Simulation summary

According to CCSD(T)//ωB97X-D3(BJ), the gas-phase ion-pair formation e⁻ + AsH(iPr) → As(iPr)⁺ + H⁻ + e⁻ (remark: not checked against measurements) has a thermodynamic energy threshold E$_{thr}$ at 0 K of 10.19 eV.